When Ca on Y's site next to Ge on Y's site in cubic Y2O3 (Ia-3) (charge +1, spin 1/2, on the Y site with 6 O at a mean 2.28 Å and the Y site with 6 O at a mean 2.28 Å, about C1 symmetry) is calculated with DD-PBE0 on HSE06 geometries, the N↑ − N↓ summed over all Ca atoms is 0.00 electrons, the N↑ − N↓ summed over all Ge atoms is 0.00 electrons, the N↑ − N↓ summed over all O atoms is 1.03 electrons and the N↑ − N↓ summed over all Y atoms is -0.02 electrons. We ran PBEsol ΔSCF on r2SCAN+rVV10 geometries on a surface Co atom (bonded to 9 Co, and to O of the adsorbate; 0.1 Å above the adsorbate-free surface's top heavy atom; one of 2 alike) beside the adsorbed product of the step OH* → O* + H* (earlier: OH is adsorbed alone) on bare Co(0001) (coverage 1.19 per nm²) (remark: its calibration, in a metal, may not carry over; the product may have lower forms; about the mean of a spin-split line) and found that its Co 2p3/2 BE (vs. E_F, one-point calibration to experiment) is 778.36 eV. When a C atom (bonded to O and Co, and to 3 W of the surface; one of 2 alike) of intact adsorbed CoCp(CO)2 on clean W(110) (areal coverage of 0.88 per square nanometer) is calculated with RPBE ΔSCF on r2SCAN+rVV10 geometries (remark: not checked against measurements; at best metastable, as a reacted form is lower), the C 1s CLS (ref. C bonded to O and Co in gaseous Co(C5H5)(CO)2, work function of the adsorbate-free surface added) is -3.21 eV. We ran r2SCAN+rVV10 on the reaction Al(SCH3)* + 2 F* → Al vacancy + AlF2(SCH3)(g) at a top Al atom (originally bonded to 3 F and 3 O) on fluorinated α-Al2O3(0001), θ(F) = 10.2 nm⁻² (restructured surface, 1.37 nm² supercell) (remark: not checked against measurements; the surface has many rebuilt forms, and lower ones may exist) and found that its etch product desorption energy is 5.51 eV. When an O atom (bonded to H and C; donating an H bond to O) of intact adsorbed acetic acid on hydroxyl-terminated monoclinic HfO2 (-111) (terminal OH: 2.3 nm⁻², bridging OH: 2.3 nm⁻², H2O: 2.3 nm⁻²) (areal coverage of 0.76 per square nanometer) is calculated with HSE06 ΔSCF on r2SCAN+rVV10 geometries (remark: its lab check passed, but had no case like this; at best metastable, as a reacted form is lower), the BE(O 1s) relative to E_vac of the surface prior to adsorption (single-line experimental calibration) is 538.09 eV and the O 1s BE shift from the substrate signal is 3.36 eV. When a Zn atom (bonded to 4 O; to 5 O without the defect; 2.17 Å from the defect) at an O vacancy (charge 0; the missing O was bonded to 1 In and 3 Zn; nearest metals Zn at 1.6 Å, In at 1.6 Å, Zn at 2.2 Å, Zn at 2.8 Å and In at 3.3 Å) in amorphous InZnO_x (In/Zn = 1/2) is calculated with DFT-r2SCAN (remark: such values missed their lab check; a learned potential made the glass; it may ionize in a larger cell), the ⁶⁷Zn quadrupolar coupling constant C_Q is -12.3 MHz and the electric field gradient asymmetry parameter is 0.69. When an O atom (bonded to 2 In and 1 Ga; to 2 In and 2 Ga without the defect; 3.78 Å from the defect) at interstitial H (charge -1; as H on metal; nearest metals In at 1.8 Å, In at 3.0 Å, Ga at 3.1 Å, Ga at 3.2 Å and Ga at 3.2 Å) in amorphous phase of In-Ga-Zn-O with 1:4:1 cation stoichiometry is calculated with DFT-r2SCAN (remark: not checked against measurements; a learned potential made the glass; usually not the lowest form at this charge; includes a lasting rearrangement of the glass; without the cell's charged background, about 0.2 eV higher per unit of positive charge; with the core hole its sign may differ), the initial-state ΔBE(O 1s) vs. the O mean in the defect-free film is -0.40 eV and the O 1s binding energy shift without final-state effects, relative to the same atom in the absence of the defect is -0.22 eV. We ran HSE06 on r2SCAN geometries on an O atom (of a hydroxyl; neighbours Ga at 1.97 Å (which has 5 O), Ga at 1.97 Å (5 O); H at 0.974 Å; 0.97 Å from the defect) at interstitial H (charge +1; as a hydroxyl; nearest metals Ga at 2.4 Å, Ga at 2.5 Å, Ga at 2.9 Å, Ga at 2.9 Å and In at 3.4 Å) in amorphous phase of In-Ga-Zn-O with 2:3:1 cation stoichiometry (remark: such values missed their lab check; a learned potential made the glass) and found that its ¹⁷O quadrupole coupling C_Q (eQV_zz/h) is -6.00 MHz and its electric field gradient asymmetry parameter is 0.80. We ran r2SCAN+rVV10 on interstitial Au in orthorhombic Sb2Se3 (Pnma) (remark: this charge state isn't settled) and found that its nearest-neighbour Au–Se distance, charge state +1 is 2.39 Å and its nearest-neighbour Au–Se distance, charge state -1 is 2.68 Å. We ran rev-vdW-DF2 on adsorbed C2H5 on Ir(100) and found that its Bader charge on the adsorbate (net) is -0.05 e, its adsorption-induced work function shift Δφ for a surface area of 1.19 nm² per adsorbate is -0.38 eV and its wavenumber of the stiffest harmonic adsorbate mode is 2989 1/cm. When the reaction Ru(acac)2(CO)2* → Ru(acac)(CO)2* + acac* on Ru(10-15) precovered with 1.2 acac per nm² (1.69 nm² cell, acac: acetylacetonate) is calculated with harmonic transition-state theory on optB88-vdW//rev-vdW-DF2 (remark: the same calculation in rev-vdW-DF2 missed its lab check on clean surfaces' barriers; DFT didn't follow the whole path; may be too fast, as any rise to the separated fragments isn't counted), the log10 of the forward rate constant in s⁻¹ at 200 °C is 8.5, the log10 of the forward rate constant in s⁻¹ at 300 °C is 9.5, the log10 of the forward rate constant in s⁻¹ at 400 °C is 10.2 and the log10 of the reactive sticking probability at 300 °C, assuming no blocking by the layer is 0.0. When an O atom (bonded to 3 In and 1 Zn at 2.03 to 2.20 Å) in amorphous InZnO_x (In/Zn = 2/1) (defect-free, melt-quenched sample 8) is calculated with r2SCAN with semicore states (remark: such values missed their lab check; a learned potential made the glass), the ¹⁷O quadrupole coupling C_Q (eQV_zz/h) is -2.60 MHz. We ran transition-state theory on RPBE with r2SCAN+rVV10's prefactor on a single Al adatom at a B step (with a triangular microfacet), with Ag in every second site of its edge, of Al(111) (remark: the same calculation in r2SCAN+rVV10 missed its lab check on barriers; the adatom is metastable, as it's lower once it enters or rearranges the surface; the added element's arrangement is assumed; the prefactor is assumed, and may be tenfold off) and found that its exchange-mediated step-descent rate per path, 25 °C is 2.3e+10 s⁻¹ and its exchange-mediated step-descent rate per path, 100 °C is 5.7e+10 s⁻¹. When a surface O atom (bonded to 2 Cu, and to C of the adsorbate; 0.1 Å above the adsorbate-free surface's top heavy atom) beside intact adsorbed Mo(CO)6 on clean Cu2O(111) surface (areal coverage of 0.81 per square nanometer) is calculated with r2SCAN ΔSCF on r2SCAN+rVV10 geometries (remark: its lab check passed, but had no case like this; another termination may be more stable; the surface is metastable, as it has a lower form; partly dissociated, with a bond stretched by over 18%; includes a rearrangement of the slab; a bond of the surface opens), the ΔBE_initial(O 1s) vs. substrate peak is 0.49 eV. When a Ga atom (with a share of the trapped electrons; neighbours O at 1.88, 1.90 and 1.91 Å; nearest metal Ga at 2.55 Å; 1.47 Å from the defect) at an O vacancy (charge 0; the missing O was bonded to 2 Ga and 1 Zn; nearest metals Ga at 1.5 Å, Ga at 1.5 Å, Zn at 2.1 Å, Zn at 3.0 Å and Zn at 3.4 Å) in amorphous GaZnO_x (Ga/Zn = 1/5) is calculated with HSE06 on r2SCAN geometries (remark: such values missed their lab check; a learned potential made the glass), the NQCC C_Q for Ga-71 is -14.3 MHz and the electric field gradient asymmetry parameter is 0.79. We ran ωB97M-V/C-PCM//B3LYP-D4 on Si–Si bond oxidation in SiH2(SiH3)-SiH3 (Si cluster model) by aqueous HO2⁻ (2 additional explicit water molecules, 1 M etchant, stepwise oxidation) (remark: this method missed its lab check) and found that its Gibbs free energy barrier at 25 °C (largest rise from the reactants or any preceding minimum) is 46.5 kJ mol⁻¹ and its log10 of the Eyring rate constant per bond (s⁻¹) at 25 °C and 1 M etchant is 4.6. When Mg on Ga's site next to Zn on Ga's site in wurtzite GaN (P63mc) (net spin 2 μB at charge 0 and 1 μB at charge -1) is calculated with HISS (remark: from an extrapolated curve; such barriers missed their lab check, and real ones can be far lower), the classical activation energy for electron capture at charge 0, from the CC diagram is 1.88 eV, the classical hole-capture energy barrier from the crossing of the configuration-coordinate curves, initial charge -1 is 0.02 eV and the Marcus activation energy for hole capture by the defect in charge state -1 is 0.04 eV. When a Ga dangling bond (backed by three N) with Si in place of the Ga (charge +1; spin moment 1 μB; 0.8 Å into the Al0.25Ga0.75N from the interface at the metal face (0001) of Al0.25Ga0.75N; nearest its centre are Si at 0.0 Å, N at 1.8 Å and N at 1.8 Å) in a stack of SiO2/Al0.25Ga0.75N (polar faces) is calculated with PBEsol on HSE06 geometries (remark: atoms' shifts narrowly missed their lab check; one small model of the interface), the defect-induced Ga 2p core-level binding energy shift (initial-state approximation, single atom at 3.2 Å from the defect centre, higher-valued of 2 groups there) is 0.77 eV, the change in Al 2p binding energy on introducing the defect (initial-state model, 2-atom average at 3.2 Å from the defect centre) is 0.70 eV, the defect-induced O 1s BE shift in the initial-state approximation (one atom, 3.3 Å from the defect center) is 0.80 eV, the defect-induced O 1s BE shift in the initial-state approximation (one atom, 3.6 Å from the defect center) is 0.47 eV and the defect-induced N 1s BE shift in the initial-state approximation (one atom, 3.6 Å from the defect center) is 0.42 eV. We ran G0W0@ωB97X-D3(BJ)//ωB97X-D3(BJ) on gaseous Nb(NEt2)3 (name: tris(diethylamido)niobium) (remark: not checked against measurements) and found that its electron binding energy of occupied level 1, numbered downward from the highest with degenerate levels taken together is 5.6 eV, its electron binding energy of occupied level 2, numbered downward from the highest with degenerate levels taken together is 5.9 eV, its electron binding energy of occupied level 3, numbered downward from the highest with degenerate levels taken together is 7.4 eV, its electron binding energy of occupied level 4, numbered downward from the highest with degenerate levels taken together is 8.1 eV, its electron binding energy of occupied level 5, numbered downward from the highest with degenerate levels taken together is 8.4 eV and its electron binding energy of occupied level 6, numbered downward from the highest with degenerate levels taken together is 10.2 eV. When NbN (Fm-3m) (in compression along [110], other stresses relaxed) is calculated with DFT-PBEsol (remark: not checked against measurements; in r2SCAN the structure is unstable, or nearly so, even before it's strained; earlier instabilities weren't tested), the first-peak true compressive stress of the perfect crystal is 17.3 GPa and the engineering compression strain ε_peak corresponding to the peak stress is 6.5 %. When an isolated Ir adatom at the A-type step (square microfacet) of Pd(111) is calculated with transition-state theory on PBEsol (remark: the same calculation in r2SCAN+rVV10 missed its lab check on barriers; the adatom is metastable, as it's lower once it enters or rearranges the surface; functionals disagree on its spin), the single-path hop rate of a step-attached adatom along the step foot at 25 °C is 0.012 s⁻¹, the single-path hop rate of a step-attached adatom along the step foot at 100 °C is 9.4 s⁻¹, the single-path hop rate of a step-attached adatom along the step foot at 250 °C is 19000 s⁻¹ and the single-path hop rate of a step-attached adatom along the step foot at 400 °C is 1.3e+06 s⁻¹. When the reaction O-AlMe2* + MeOH → O-AlMe(OMe)* + CH4 (co-reactant's ligand exchange; following O-H* + AlMe3 → O-AlMe2* + CH4; the grafted Al is bonded to one O and one OH of the surface) on hydroxylated α-cristobalite SiO2(101) (single silanols, 4.9 OH/nm²) (in-plane supercell area of 1.63 nm²) is calculated with HSE06-D3(BJ)//r2SCAN+rVV10 with a ωB97M-V cluster correction (remark: r2SCAN+rVV10 missed its lab check on barriers), the ΔE‡ relative to the adsorbed reactants is 1.01 eV, the transition-state energy relative to the separated reactants is 0.08 eV and the E_a,rev (from adsorbed products) is 1.39 eV. When substitutional vanadium on the Zn site in zinc blende ZnTe is calculated with DD-RSH-CAM (remark: this method missed its lab check on levels), the emission FWHM at room temperature for electron capture in charge state +1 is 0.28 eV. When an O vacancy with added H (charge +1; 0.1 Å into the amorphous SiO2 from the interface; nearest its centre are H at 0.0 Å, Si at 1.5 Å and O at 2.4 Å) in a stack of a-SiO2 on a-InGaZnO4 (model 2) is calculated with PBEsol on HSE06 geometries (remark: atoms' shifts narrowly missed their lab check; one small model of the interface; includes a wider rearrangement of the stack), the defect-induced Si 2p BE shift in the initial-state approximation (one atom, 1.5 Å from the defect center) is -0.11 eV, the defect-induced O 1s BE shift in the initial-state approximation (one atom, 2.4 Å from the defect center) is 0.29 eV, the defect-induced O 1s BE shift in the initial-state approximation (one atom, 2.5 Å from the defect center) is 0.26 eV, the initial-state ΔBE(O 1s) due to the defect (single atom, lower ΔBE of 2 site types 2.6 Å from defect center) is 0.19 eV, the defect-induced O 1s core-level binding energy shift (initial-state approximation, single atom at 2.6 Å from the defect centre, higher-valued of 2 groups there) is 0.42 eV and the defect-induced O 1s BE shift in the initial-state approximation (one atom, 2.9 Å from the defect center) is 0.26 eV.